Computed values

Formula  Symmetry  Theory  Remark  Result
Rb2AuI  Fm-3m  r²SCAN  -  direction-averaged hole mass mh (harmonic mean) 0.803 m₀
ZrNiCu2O4  #10  PBEsol+SOC  -  direction-averaged hole mass mh (harmonic mean) 1.210 m₀; maximum spin magnetic moment on a single atom 1.483 μ_B; largest single-atom μ_orb (magnitude) 0.126 μ_B
Zn4S2SeTe  #115  mTASK  doubtful  direction-averaged hole mass mh (harmonic mean) 0.486 m₀
InGaS3  P21/m  rVV10  -  direction-averaged hole mass mh (harmonic mean) 0.848 m₀; Voigt–Reuss–Hill shear modulus 16.72 GPa; polycrystalline Young's modulus (Hill) 41.97 GPa; ν (Hill average) 0.255
MgInF3  #221  vdW-DF-cx  -  direction-averaged hole mass mh (harmonic mean) 1.394 m₀; Voigt–Reuss–Hill shear modulus 39.98 GPa; polycrystalline Young's modulus (Hill) 102.2 GPa; C11 129.3 GPa; C12 50.63 GPa
MgZn5Se6  P3m1  r²SCAN  -  direction-averaged hole mass mh (harmonic mean) 0.384 m₀
CuRb5Sb2  #166  LDA  -  direction-averaged hole mass mh (harmonic mean) 1.045 m₀
Tl3IBr2  Immm  LDA  doubtful  direction-averaged hole mass mh (harmonic mean) 0.272 m₀